First-principles data

| Formula | Space group | Theory | Mean atomic volume [Å3/atom] |
|---|---|---|---|
| monoclinic Bi2FeMnO6 | Cm | r2SCAN+U+rVV10 | 13.1 |